DFT results

triclinic HgSbS3 (No. 2), free-standing 2D crystal, 2 layers by PBE+D3(BJ) -> average nearest-neighbor distance 2.389 angstrom, height difference Δz between the highest and lowest atoms 12.15 angstrom, average spacing between neighboring layers 6.985 angstrom
monoclinic TiPt3SSe7 (No. 6), neutral Pt vacancy (V_Pt) (next to 2 S and 4 Se), 24-atom cell by PBE+D3(BJ) -> electronic DOS in a window of about ±0.4 eV centered on the Fermi energy 0.357 states/eV per atom
cubic MnZn(110) surface (No. 221), 12.5 Å film by DFT-PBE -> net spin moment 1.53 μB/atom
orthorhombic cobalt monophosphide(100) surface, 7.5 Å film by DFT-PBEsol -> WF 5.15 eV
zinc-blende BeS (F-43m) by DFT-PBE -> maximum zone-centre vibrational frequency of the computational cell 650.7 1/cm
Mo2Se3Te (Pmc21) by PET-MAD-S 1.6+D3(BJ) (machine-learned potential) -> formation energy -0.63 eV atom⁻¹
rhombohedral CoNi3O6 (No. 146) by DFT-PBE -> formation energy -0.84 eV atom⁻¹
monoclinic ordered In0.5Ga0.5S0.5Se0.5 (No. 8), free-standing 2D crystal, 1 layer by PBE0@PBE (remark: doubtful) -> electron affinity χ 3.45 eV